Calculations on BiSb5Te9 [P3m1] with r2SCAN+D3(BJ) yield a lattice parameter a of 4.299 Å and a c lattice constant of 31.00 Å.

Experimentally, Cd2Ta2O7 (Fd-3m) has a band gap of 3.35 eV. With optB88-vdW, we obtain for Cd2Ta2O7 (cadmium pyrotantalate) [C2/m] a calculated E_gap of 3.2 eV.

With PBEsol, we obtain for a neutral Cu vacancy (V_Cu) (site 2 of 3) in AsCu4Sb3Sr2 [P-4m2] (calculated in a cell of 30 atoms) a near-Fermi-level density of states (DOS, window half-width ≈ 0.4 eV) of 0.328 states/eV per atom.

Calculations on Au3O6Sc [P-1] with SevenNet-0+D3(BJ) (machine-learned potential) yield a polycrystalline shear modulus in the Voigt-Reuss-Hill approximation of 32.73 GPa, an aggregate Young's modulus Y (VRH) of 87.15 GPa and a Poisson's ratio (Voigt–Reuss–Hill average) of 0.331.

With PBEsol, we obtain for a neutral Ti interstitial (Ti_i) in O7Si2TiY [C2] (calculated in a cell of 33 atoms) a largest displacement of a host atom of 0.533 Å.

With PET-OMat-S (machine-learned potential), we obtain for a neutral Cu vacancy (V_Cu) in CuNi9Si2 [P4/mmm] (48-atom supercell, elemental reference states) a formation energy of 1.6 eV.

Calculations on the (001) surface of Co3Pt4Ni2 [C2/m] (15.0 Å film) with HSE06 yield a calculated E_gap of 0.0 eV.

Calculations on CoFe6Ni4Pt [Cm] with r2SCAN yield a lattice parameter a of 10.84 Å, a lattice parameter b of 3.645 Å and a c lattice constant of 7.966 Å.

Calculations on a Pd-for-Co substitution (Pd_Co) in Co2Rb2RhS4 [Fmmm] (1-in-8 replacement) with vdW-DF-cx yield a calculated width of the largest electronic gap close to E_F of 0.304 eV and a calculated energy gap between occupied and unoccupied states of 0.304 eV.

With HSE06+D3(BJ), we obtain for a Zr-for-Nb substitution (Zr_Nb) (site 2 of 2) in Nb2PtS8Ti [P3m1] (1-in-8 replacement) an energy of substitution of -1.6 eV.

With PET-OMat-S (machine-learned potential), we obtain for Co3NiSe8 [C2/m] (remark: doubtful: it includes the strain energy of another functional's geometry) a formation energy per atom of -0.3 eV atom⁻¹.

With HSE06+D3(BJ), we obtain for Ti3Se2S3Te [P1] a calculated E_gap of 0.0 eV.

Calculations on N2Sc3Sn2Zr [P3m1] with HSEsol yield a near-Fermi-level density of states (DOS, window half-width ≈ 0.4 eV) of 0.323 states/eV per atom.

Calculations on the (100) surface of AuCu2NiSn2 [C2/m] (6.5 Å film) with WC yield a calculated E_gap of 0.0 eV.

With PBEsol, we obtain for Lu2Ge2O7 [C2/m] (remark: doubtful) a hole effective mass (harmonic mean over directions) of 2.652 m0.

With rVV10, we obtain for a neutral I vacancy in AgC4NH3I [P-1] (60-atom cell) a net spin magnetization integrated over the cell of 1 μ_B and a maximum local spin moment of 0.038 μ_B.

With PET-OMat-S (machine-learned potential), we obtain for a (10-10)-oriented LuRhSn surface [P-62m] (thickness t = 19.5 Å) a surface energy γ of 1.2 J/m^2.

With LDA, we obtain for a (110)-oriented NiY2Zn surface [Fm-3m] (thickness t = 4.8 Å) a vacuum work function of 2.6 eV.

With SevenNet-l3i5 (machine-learned potential), we obtain for the (110) surface of rock-salt PbTe [Fm-3m] (6.8 Å film) a surface energy γ of 0.4 J/m^2.

Calculations on a neutral S interstitial in Cd6S5Se [Cm] (24-atom cell) with r2SCAN yield a calculated width of the largest electronic gap close to E_F of 1.181 eV and a calculated energy gap between occupied and unoccupied states of 1.181 eV.

With HISS, we obtain for a neutral V vacancy (site 2 of 7) in V15Co [Cmmm] (32-atom cell) a near-Fermi-level density of states (DOS, window half-width ≈ 0.4 eV) of 1.018 states/eV per atom.

Calculations on a (110) film of MnFe2PdNi2 (about 7 Å thick (on the ordered crystal's own axes), with Pt for the outermost Mn) with LDA yield a near-Fermi-level density of states (DOS, window half-width ≈ 0.2 eV) of 1.086 states/eV per atom, a DOS spin polarization near E_F of -54.91 % and a maximum local spin moment of 3.000 μ_B.

With HISS, we obtain for Ba4SSe3 [R-3m] a calculated E_gap of 3.2 eV.

Calculations on a (110)-oriented AsFeMn2 surface [F-43m] (thickness t = 6.0 Å) with HSE06 yield a calculated E_gap of 0.0 eV.

With HSE06, we obtain for a (11-20)-oriented MgPbSe2 surface [R3m] (thickness t = 6.0 Å) a calculated lowest direct bandgap of 2.364 eV.

Calculations on ScAu4Zn2Al [R-3m] with r2SCAN yield a near-Fermi-level density of states (DOS, window half-width ≈ 0.4 eV) of 0.354 states/eV per atom.

Calculations on AgBa2Sb4Zn3 [C222] with PBEsol yield a lattice parameter a of 7.032 Å, a lattice parameter b of 7.044 Å and a c lattice constant of 10.35 Å.

Calculations on a (11-20)-oriented CsIO6Pd surface [P312] (thickness t = 10.3 Å) with r2SCAN yield a surface energy γ of 1.0 J/m^2.

Calculations on AlKSeTe [I212121] with PBEsol yield a polycrystalline transverse sound velocity of 1.481 km s⁻¹ and a Debye temperature derived from elastic moduli of 156.2 K.

With HSE06, we obtain for a (11-20)-oriented AlAs2Ga4P3 surface [R3m] (thickness t = 7.8 Å) a calculated E_gap of 1.8 eV.

With HSE06, we obtain for Te substituting for Se (next to 4 Sr and 2 Y) in Sr4YSe5 [I4/m] (1 in 15) a near-Fermi-level density of states (DOS, window half-width ≈ 0.4 eV) of 0.241 states/eV per atom.

With r2SCAN, we obtain for a Sb-for-S substitution (Sb_S) (next to 1 Li) in Li2S4ThTl2 [C2/m] (1-in-16 replacement) an energy of substitution of 3.3 eV.